DFT results

* reconstructed amorphous Al₂O₃ with OH, then OH replaced by Cl at 5.4 per nm², recoil ejection of AlCl from the surface, kick along the outward normal to the group fragment of 1 Al and 1 Cl as a whole with ligands that it shared with its neighbours, which has 3 Al-O and 1 Cl-Al bonds to the surface and whose Al lies 3.80 Å below the highest atom, 1.11 nm² cell at 0 K: r²SCAN (remark: a learned potential made the glass) pre-recoil average Bader net charge of the oxygen atoms bonded to it -1.66 e